Computed values

BaPuF6 in Fm-3m by r2SCAN => E<sub>form</sub> -3.92 eV per atom
IrCoSb<sub>2</sub> in P-3m1 by r2SCAN => unscreened plasma energy of the conduction electrons 4.65 eV, lowest-energy plasmon 19.71 eV, plasmonic quality factor −ε<sub>1</sub>/ε<sub>2</sub> at 633 nm 0.18, opaque-surface solar absorptance α<sub>sol</sub> 43 %, T<sub>lum</sub> (film thickness 10 nm) 33 %, mean imaginary dielectric constant ε₂ due to interband transitions at wavelengths of 800 to 2500 nm 36
Zn<sub>2</sub>PdSr in R3m by r2SCAN => colour parameter L* 84, a* (CIELAB colour) -1, colour coordinate b* 12, colour coordinate C* (CIELAB) 12
RhCrTe<sub>4</sub> in P2/m by r²SCAN+rVV10 => volume dependence of the magnetic moment, ∂ln m/∂ln V 0.35, incompressibility K 45.3 GPa
Li2CaAl2Ge2 in R-3m by r2SCAN => E<sub>form</sub> -0.45 eV per atom
La2AlSi2 in P4/mbm by r2SCAN => V/N 23.7 Å3/atom
AuBa<sub>2</sub>I in R3m by r²SCAN+rVV10 => V/N 41.0 Å3/atom
KBC4O8 in Cmcm by r2SCAN => band gap pressure coefficient -57.3 meV/GPa, theoretical derivative of the band gap with respect to ln V 0.83 eV, theoretical direct-gap volume deformation potential a<sub>V</sub> 0.79 eV, incompressibility K 14.5 GPa
BiHP<sub>4</sub>O<sub>12</sub> in P-1 by r2SCAN => band gap pressure coefficient 35.8 meV/GPa, theoretical derivative of the band gap with respect to ln V -1.10 eV, theoretical direct-gap volume deformation potential a<sub>V</sub> -1.38 eV, incompressibility K 30.6 GPa
NaSn(C2O4)F·H2O in P-1 by r²SCAN+rVV10 => E<sub>form</sub> -1.51 eV per atom
MoSc<sub>6</sub>As<sub>2</sub> in P-62m by r2SCAN => imaginary dielectric function ε<sub>2</sub> (interband only) at 3 eV 13, imaginary dielectric function ε<sub>2</sub> (interband only) at 5 eV 8.9
Zr<sub>3</sub>Ag<sub>2</sub>OF<sub>12</sub> in R-3m by r2SCAN => electron effective mass 0.93 mₑ
HfRa<sub>2</sub>S<sub>4</sub> in I4/mmm by HSE06 => theoretical direct band gap 1.84 eV, theoretical band gap with SOC 1.73 eV, theoretical smallest direct gap including spin–orbit coupling (SOC) 1.73 eV
GaY<sub>8</sub>Se<sub>4</sub>S<sub>3</sub> in R-3m by r2SCAN => bulk modulus 82 GPa
PtPd<sub>2</sub>As in Cmcm by r2SCAN => density of states at the Fermi level with spin-orbit coupling 0.37 per eV per atom
AlMn<sub>4</sub>GeC<sub>2</sub> in P-6m2 by r2SCAN => number of 3d electrons per manganese atom in filled states 5.7, occupied Mn 3d band centre relative to E<sub>F</sub> -2.99 eV, number of 3p electrons per aluminum atom in filled states 2.4, occupied Al 3p band centre relative to E<sub>F</sub> -3.90 eV, number of 4s electrons per germanium atom in filled states 1.5, occupied Ge 4s band centre relative to E<sub>F</sub> -9.55 eV
PdMg<sub>2</sub>Si<sub>2</sub> in C2/m by r2SCAN => elastic stiffness C11 148 GPa, elastic stiffness C12 57.8 GPa, elastic stiffness C13 85.3 GPa, elastic stiffness C22 167 GPa, elastic stiffness C23 59.8 GPa, elastic stiffness C33 128 GPa
SnCdAg<sub>2</sub>S<sub>4</sub> in Pm by r²SCAN+rVV10 => Fermi-level density of states 0.014 per eV per atom
Au<sub>3</sub>MgSr<sub>2</sub>Ge<sub>4</sub> in P-4m2 by r2SCAN => imaginary dielectric function ε<sub>2</sub> (interband only) at 0.5 eV 94, imaginary dielectric function ε<sub>2</sub> (interband only) at 0.75 eV 44, imaginary dielectric function ε<sub>2</sub> (interband only) at 1 eV 24, imaginary dielectric function ε<sub>2</sub> (interband only) at 1.25 eV 20, imaginary dielectric function ε<sub>2</sub> (interband only) at 1.5 eV 15, imaginary dielectric function ε<sub>2</sub> (interband only) at 2 eV 8.5
IrRh<sub>3</sub>Sc<sub>4</sub> in I4/mmm by r2SCAN => colour parameter L* 75, a* (CIELAB colour) 7, colour coordinate b* 23, colour coordinate C* (CIELAB) 24
Na<sub>2</sub>Cu<sub>3</sub>(SeO<sub>3</sub>)<sub>4</sub>·4H<sub>2</sub>O in P2<sub>1</sub>/c by r2SCAN => theoretical energy band gap 1.68 eV
tin sesquiselenide in Cc by r²SCAN+rVV10 shifted to the HSE06 gap => refractive index in the long-wavelength limit 3.09, high-frequency dielectric constant 9.53, refractive index n (λ = 589 nm) 3.41, optical birefringence (λ → ∞) 0.331, birefringence (λ = 589 nm) 1.071, direct absorption onset at α = 1 μm⁻¹ 1.61 eV
Al<sub>4</sub>Ag<sub>5</sub>Ba<sub>2</sub>Ge in Amm2 by r2SCAN => magnitude of C<sub>Q</sub>(Ge) 29.8 MHz, highest NQR transition frequency for Ge 4.97 MHz
LiPa5S8 in C2 by r2SCAN => Fermi-level density of states 0.61 per eV per atom
BaYNiSe3 in Cmcm by r²SCAN+rVV10 => Fermi-level density of states 0.22 per eV per atom
ZnRuTa in Cmcm by r2SCAN => imaginary dielectric function ε<sub>2</sub> (interband only) at 3 eV 21, imaginary dielectric function ε<sub>2</sub> (interband only) at 5 eV 13
Ga<sub>2</sub>InTe<sub>4</sub> in P-42m by r²SCAN+rVV10 => density of states at the Fermi level with spin-orbit coupling 0.37 per eV per atom
MnSbO<sub>4</sub> in Cmmm by r²SCAN+U+rVV10 => electron density-of-states effective mass 14 mₑ, N<sub>c</sub> at 300 K 1.3e+21 cm^-3, energy of the next same-spin conduction band above the lowest conduction band 1.27 eV, hole eff. mass 3.7 mₑ, density of states effective mass of holes 7.4 mₑ, valence-band effective DOS at 300 K 5e+20 cm^-3
AlCoMnB<sub>2</sub> in Amm2 by r2SCAN => number of 3d electrons per manganese atom in filled states 5.9, occupied Mn 3d band centre relative to E<sub>F</sub> -2.58 eV, number of 3d electrons per cobalt atom in filled states 7.9, occupied Co 3d band centre relative to E<sub>F</sub> -2.42 eV, number of 3p electrons per aluminum atom in filled states 2.2, occupied Al 3p band centre relative to E<sub>F</sub> -4.77 eV
CsThS3 in C2/m by r²SCAN+rVV10 => band center ε_3p − E<sub>VBM</sub> of occupied S states -2.16 eV
CoMgCuF<sub>6</sub> in C2/c by r²SCAN+U => magnetic moment 0.22 μB per atom
Sc4GeC2S in P-6m2 by r2SCAN => average net Bader charge per Sc atom 1.73 e, average net Bader charge per Ge atom -1.16 e, average net Bader charge per C atom -2.18 e, average net Bader charge per S atom -1.38 e